We ran HSE06 on r2SCAN geometries on an O atom (bonded to 3 Ga; 2.62 Å from the defect) at interstitial H (charge -1; as H on metal; nearest metals Zn at 1.6 Å, Ga at 1.8 Å, Ga at 2.7 Å, In at 3.1 Å and Ga at 3.3 Å) in glassy InGaZnO4 (remark: such values missed their lab check; a learned potential made the glass; usually not the lowest form at this charge) and found that its ¹⁷O quadrupole coupling C_Q (eQV_zz/h) is 5.95 MHz.